Computed values

With PBE+D3(BJ), we obtain for Bi2Sb2STe3Se2 (Pm) a Bi2Sb2STe5–Bi2Sb2SSe5 mixing energy (Pm endmembers as reference) of 5.055 meV/atom.